Computed values

Within r2SCAN, Ag1 K1 S2 Se1 Zr1 (P21/m) is found to have a S a-axis RMS displacement at 298 K of 0.104 angstrom, a square root of the b-axis mean-square displacement of S at 298 K of 0.089 angstrom and an rms thermal displacement of S atoms parallel to c at 298 K of 0.106 angstrom.
Within r2SCAN, Ba1 Ir1 O6 Sb1 (P312) is found to have an rms thermal displacement of O atoms parallel to c at 298 K of 0.099 angstrom and a root-mean-square displacement of oxygen perpendicular to the c axis at 298 K of 0.094 angstrom.
Within r2SCAN, BaGeO3 (P212121) is found to have a Ba a-axis RMS displacement at 298 K of 0.097 angstrom, a square root of the b-axis mean-square displacement of Ba at 298 K of 0.106 angstrom, an rms thermal displacement of Ba atoms parallel to c at 298 K of 0.106 angstrom, a Ge a-axis RMS displacement at 298 K of 0.086 angstrom, a square root of the b-axis mean-square displacement of Ge at 298 K of 0.087 angstrom and an rms thermal displacement of Ge atoms parallel to c at 298 K of 0.087 angstrom.
Within r²SCAN+U, Cr2 Ni3 O8 (C2221) is found to have an O a-axis RMS displacement at 298 K of 0.077 angstrom, a square root of the b-axis mean-square displacement of O at 298 K of 0.079 angstrom and an rms thermal displacement of O atoms parallel to c at 298 K of 0.078 angstrom.
BeIn2Se4 (I-42m) was studied in r²SCAN+rVV10, where its rms thermal displacement of Be atoms parallel to c at 298 K equals 0.110 angstrom, its root-mean-square displacement of beryllium perpendicular to the c axis at 298 K equals 0.123 angstrom, its rms thermal displacement of In atoms parallel to c at 298 K equals 0.115 angstrom, its root-mean-square displacement of indium perpendicular to the c axis at 298 K equals 0.105 angstrom, its rms thermal displacement of Se atoms parallel to c at 298 K equals 0.105 angstrom and its root-mean-square displacement of selenium perpendicular to the c axis at 298 K equals 0.111 angstrom.
La4 N2 Te3 (Pnma) was studied in r²SCAN+rVV10, where its La a-axis RMS displacement at 298 K equals 0.091 angstrom, its square root of the b-axis mean-square displacement of La at 298 K equals 0.091 angstrom, its rms thermal displacement of La atoms parallel to c at 298 K equals 0.090 angstrom, its N a-axis RMS displacement at 298 K equals 0.099 angstrom, its square root of the b-axis mean-square displacement of N at 298 K equals 0.088 angstrom and its rms thermal displacement of N atoms parallel to c at 298 K equals 0.099 angstrom.
Within r2SCAN, K2Mg(SO4)2·6H2O (P21/c) is found to have an O a-axis RMS displacement at 298 K of 0.154 angstrom, a square root of the b-axis mean-square displacement of O at 298 K of 0.161 angstrom and an rms thermal displacement of O atoms parallel to c at 298 K of 0.158 angstrom.
Within r2SCAN, Sr6TiRu2O12 (C2/m) is found to have a Sr a-axis RMS displacement at 298 K of 0.085 angstrom, a square root of the b-axis mean-square displacement of Sr at 298 K of 0.085 angstrom, an rms thermal displacement of Sr atoms parallel to c at 298 K of 0.070 angstrom, a Ti a-axis RMS displacement at 298 K of 0.057 angstrom, a square root of the b-axis mean-square displacement of Ti at 298 K of 0.057 angstrom and an rms thermal displacement of Ti atoms parallel to c at 298 K of 0.070 angstrom.